Simulation summary

Calculations on Nb substituting for Ti in TiO2-II [Pbcn] (12.5% Nb) with DFT (PBE) yield a cell parameter a of 4.615 Å, a unit-cell edge length b of 5.594 Å, a unit-cell parameter c of 4.975 Å, an average of the 6 shortest interatomic distances from the doping site of 2.005 Å and a relative change in volume per atom of 1.943 %.

With DFT (PBE), we obtain for Mo6W [No. 12] a cell parameter a of 18.19 Å, a unit-cell edge length b of 4.475 Å, a unit-cell parameter c of 2.743 Å, a crystal density of 11.36 g/cm³, an avg. NN distance rNN of 2.739 Å and a cell angle beta (conventional cell) of 95.80 °.

Calculations on a free-standing 2D crystal of AlCl3 (aluminum chloride) with DFT (PBE) yield a cell parameter a of 6.028 Å, an avg. NN distance rNN of 2.345 Å, a vertical distance between the top and bottom atoms of 2.677 Å and an average distance from Cl to its 2 nearest neighbors of 2.345 Å.

Calculations on SnGeSi4 [P3m1] with DFT (r2SCAN) yield a cell parameter a of 4.005 Å, a unit-cell parameter c of 9.827 Å, a crystal density of 3.694 g/cm³, an avg. NN distance rNN of 2.391 Å and a d_min (non-H atoms only) of 2.342 Å.

With DFT (PBE), we obtain for a free-standing 2D crystal of As2SeS2 (remark: doubtful) a cell parameter a of 4.615 Å.

With DFT (PBEsol), we obtain for AgI (silver iodide) [No. 139] (with -0.8% equibiaxial strain applied parallel to (001)) a cell parameter a of 4.198 Å and a unit-cell parameter c of 6.028 Å.

Calculations on iodine on the tellurium site (site 2 of 3) in Zn3Cd2Te5 [No. 119] (10% I doping) with DFT (PBEsol) yield a cell parameter a of 4.434 Å, a unit-cell parameter c of 31.72 Å, an average of the 4 shortest interatomic distances from the doping site of 2.915 Å and a relative change in volume per atom of 2.754 %.

Calculations on potassium on the barium site (12-fold site) in Nb2SrBa3O9 [No. 164] (1 in every 6 substituted) with DFT (PBEsol) yield a cell parameter a of 5.954 Å, a unit-cell parameter c of 7.533 Å, an average of the 12 shortest interatomic distances from the doping site of 2.968 Å and a relative change in volume per atom of -0.624 %.

With DFT (PBE), we obtain for GaInNSb [No. 160] a cell parameter a of 3.941 Å and a unit-cell parameter c of 20.05 Å.

With DFT (PBEsol), we obtain for selenium on the bromine site in Tl3ClBr2 [No. 187] (1 in every 8 substituted) a cell parameter a of 4.372 Å, a unit-cell parameter c of 11.92 Å, an average of the 6 shortest interatomic distances from the doping site of 3.103 Å and a relative change in volume per atom of -2.788 %.

Calculations on silicon on the nitrogen site in Li2CN2 (lithium cyanamide) [No. 139] (1 in every 18 substituted) with DFT (PBE) yield a cell parameter a of 3.785 Å, a unit-cell parameter c of 8.777 Å, a mean separation between the doped site and its nearest neighbour (NN) of 1.741 Å and a relative change in volume per atom of 5.180 %.

As measured, Ti2C (Fd-3m) has a = 8.6 Å (ordered carbon vacancies, 33 at.% C). With DFT (r2SCAN), we obtain for Ti2C (dititanium carbide) [No. 227] a cell parameter a of 8.628 Å.